Computed values

compound  system  theory  remark  net GPC (Hf, 100 °C) [atoms/nm²]  net GPC (N, 100 °C) [atoms/nm²]  net GPC (Hf, 200 °C) [atoms/nm²]  net GPC (N, 200 °C) [atoms/nm²]  net GPC (Hf, 300 °C) [atoms/nm²]  net GPC (N, 300 °C) [atoms/nm²]
thermally activated (plasma-free) ALD of HfN on HfN(100) exposing both Hf and N, exposures in the order HfI4, H2, NH3  doses: 10 Pa for 2 s then 100 Pa for 10 s then 100 Pa for 10 s, with 5 s purges  a mean-field microkinetic model on RPBE//rev-vdW-DF2 (worse than guessing on published processes)  this model missed its lab check; the model lacks some of a nitride's states, so a lack of growth may be false; no growth of HfN; that may be false, as this functional puts deposition too far uphill  0.00  0.00  0.00  0.00  0.010  0.013